Within PBE+D3, sulvanite Cu3VS4 (remark: the highest polar mode's) is found to have a TO phonon at Γ of 440 cm⁻¹.
α-CsCl (Pm-3m) was studied in PET-MAD, harmonic, on a structure that the potential relaxed and DFT didn't, where its TO phonon at Γ equals 94.7 cm⁻¹. Experiment gives CsCl (Pm-3m) a zone-centre TO phonon of 99 cm⁻¹ (infrared reflectivity oscillator fit).
Within HSEsol, zinc-blende GaAs (F-43m) is found to have a TO phonon at Γ of 275 cm⁻¹. Experiment gives it a zone-centre TO phonon of 8.06 THz (cubic).
Within r2SCAN meta-GGA, cubic double perovskite barium magnesium tungstate (remark: the highest polar mode's) is found to have a TO phonon at Γ of 598 cm⁻¹.
m-gallium telluride was studied in r²SCAN+D3 (remark: the highest polar mode's), where its TO phonon at Γ equals 277 cm⁻¹.
calcium fluoride (#225) was studied in PBE+D3, where its TO phonon at Γ equals 243 cm⁻¹. Experimentally, it has a zone-centre TO phonon of 266 cm⁻¹ (infrared absorption maximum).
Within r2SCAN meta-GGA, ferroelectric sodium nitrite (remark: the highest polar mode's) is found to have a TO phonon at Γ of 1364 cm⁻¹.
rock salt calcium oxide (#225) was studied in rVV10, where its TO phonon at Γ equals 276 cm⁻¹. Measurements on it find a zone-centre TO phonon of 286 cm⁻¹ (cubic, infrared reflectance).
Within PBE+D3, rock salt barium oxide is found to have a TO phonon at Γ of 87.7 cm⁻¹. When it is measured, the zone-centre TO phonon is 4.32 THz (rock salt, 300 K, inelastic neutron scattering).
Within revPBE+D3, rock salt strontium oxide is found to have a TO phonon at Γ of 206 cm⁻¹. In the lab, it shows a zone-centre TO phonon of 227 cm⁻¹.
anti-ReO3 copper nitride was studied in revPBE+D3 (remark: the highest polar mode's), where its TO phonon at Γ equals 687 cm⁻¹.
Within BLYP, EuF2 (Fm-3m) is found to have a TO phonon at Γ of 155 cm⁻¹. When it is measured, the zone-centre TO phonon is 194 cm⁻¹ (fluorite, 298 K).